DFT (PBEsol) gives PdNiZr₄Ge₂Si₂ in Cm a near-Fermi-level density of states (DOS, window half-width ≈ 0.2 eV) of 0.495 states/eV per atom.

r2SCAN meta-GGA predicts that TiCu₂SeTe₂ in Cmc2₁ has a ΔHf of -0.48 eV/atom.